Calculated properties

Compound, Space group, System, Method, Remark, Result
amorphous SiO2 (low density), -, "one triplet O2 molecule, deepest energy well in a single cell, centered 3.14 Å from the closest atom of the undisturbed matrix, with a closest O–O contact of 3.15 Å", PBE0-D3(BJ) on r²SCAN+rVV10 geometries, not checked against measurements; the glass is a bond-switching model; the search can miss sites where the gas takes an electron or reacts, "solution energy (from the free gas, negative if bound) -0.20 eV"
gas-phase DEA channel BCl2(AsH3) + e⁻ → BCl2⁻ + AsH3, -, -, r²SCAN-D4//ωB97X-D3(BJ), not checked against measurements, thermochemical threshold energy at 0 K -0.63 eV
a free-standing (010) film of 6 cation layers cut from polar orthorhombic (Pca21) ZrO2, -, "polar axis c, with 1 NH3 taken up on each face per 27 Å² cell", r²SCAN+rVV10, not checked against measurements, mean bond length of NH3 bound to 1 cation (at the surface) 2.35 Å; mean Bader charge of NH3 bound to 1 cation (at the surface) 0.06 e; mean bond length of O bound to 2 cations (at the surface) 2.01 Å; mean Bader charge of O bound to 2 cations (at the surface) -1.27 e; mean bond length of O bound to 4 cations (at the surface) 2.23 Å; mean Bader charge of O bound to 4 cations (at the surface) -1.37 e
AlN, F-43m, "interstitial He at the intrinsic stacking fault on (111), charge 0", PBEsol on rescaled r²SCAN geometries (VASP), not checked against measurements, "segregation energy (on the lowest site in the fault, negative if bound) -0.321 eV"